First-principles data

With ωB97M-V/SMD//B3LYP-D4, we obtain for the second intermediate in the aqueous cleavage of the Zn-O bond of Zn(OH)(H2O)2-OIn(OH)2(H2O) (a cluster model of an oxide of In, Ga, Zn or Sn, such as IGZO or ITO) by H2O2 (keeping its O-O bond) (3 further explicit waters, etchant at 1 mol/L, a path on which the metal first binds the new group; at this point: with the bond whole and a new group other than water on the metal) a Zn-O Wiberg bond order (bond to the leaving group) of 0.16, an intrinsic atomic orbital charge on the central Zn of 1.55 e and an intrinsic atomic orbital charge on the leaving O of -1.03 e.